Calculated properties

Formula  Space group  System  Theory  Mixing energy [meV atom⁻¹]  Regular solution parameter Ω [eV per shared site]  Spin magnetisation per atom [Bohr magnetons per atom]  Density ρ [g/cm3]  Volume in excess of the Vegard's law prediction [%]
Co2Mn0.5Ti0.5Sn  Fm-3m  random mixed crystal  r²SCAN  1.8  0.029  0.88  8.81  0.3